Calculated properties

Formula	Symmetry	System	Theory	Result
La2Pt2SbP	P3m1	-	HSE	density of states within about 0.4 eV of the Fermi energy 0.313 states/eV per atom
Pt₃RhZr₂Si₄	No. 115	neutral Rh vacancy, 40-atom cell	PBEsol+DMFT	maximum PM-phase persistent d-shell moment 0.048 μ_B; largest instantaneous d-shell magnetic moment 1.193 μ_B